r²SCAN+rVV10 gives bis(cyclopentadienyl)cobalt adsorbed on clean (110) facet of W (1.13 nm² surface unit cell) (remark: the adsorbed molecule has a nearly broken bond) a change in the cell's dipole moment on adsorption (positive if its positive end points outward) of 0.84 e Å, a work-function shift on adsorption of -1.36 eV, a zero-point correction to the adsorption energy, ΔE_ZPE of -0.03 eV and a harmonic-limit adsorption entropy at 250 °C, 1 bar of -219 J/(mol K).
r²SCAN+rVV10 gives B2H6 adsorbed on amorphous Si3N4 surface with 4.3 NH2 nm⁻² and 4.3 NH nm⁻² (1.16 nm² surface unit cell) (remark: one patch of a glass that a learned potential made; the slab has a lower form) a change in the cell's dipole moment on adsorption (positive if its positive end points outward) of -0.10 e Å, a zero-point correction to the adsorption energy, ΔE_ZPE of 0.03 eV and a harmonic-limit adsorption entropy at 250 °C, 1 bar of -122 J/(mol K).
r²SCAN+rVV10 gives MoCl5 adsorbed on a-SiO2 (4.1 Si-CH3/nm²) (1.45 nm² surface unit cell) (remark: one patch of a glass that a learned potential made; the slab may have a lower form) a change in the cell's dipole moment on adsorption (positive if its positive end points outward) of -0.17 e Å, a zero-point correction to the adsorption energy, ΔE_ZPE of 0.01 eV and a harmonic-limit adsorption entropy at 250 °C, 1 bar of -168 J/(mol K).
r²SCAN+rVV10 gives 3-hexyne adsorbed on amorphous HfO2 with 6.7 OH per nm² (1.19 nm² cell) (remark: one patch of a glass that a learned potential made) a change in the cell's dipole moment on adsorption (positive if its positive end points outward) of 0.13 e Å, a zero-point correction to the adsorption energy, ΔE_ZPE of 0.03 eV and a harmonic-limit adsorption entropy at 250 °C, 1 bar of -168 J/(mol K).